DFT results

Q: What does HSE03 give for Zr3W2 [I4/mmm, no. 139] (+0.8% [001] uniaxial strain)?
A: The volume per atom is 19.9 Å³ per atom.

Q: What does DFT (r2SCAN) give for LaBiS [P4/nmm, no. 129] (under biaxial strain of -2.4% in the (001) plane)?
A: The volume per atom is 27.1 Å³ per atom.